Simulation summary

r²SCAN gives the indium aluminum arsenide In₂Al₃As₅ (Cm) a unit cell dimension a of 13.69 Å, a length of lattice vector b of 4.131 Å and a c of 10.13 Å. HSEsol gives a (100) slab of gallium aluminum phosphide Ga₃Al₂P₅ (Imm2) (7.7 Å thick film) an EA of 4.06 eV.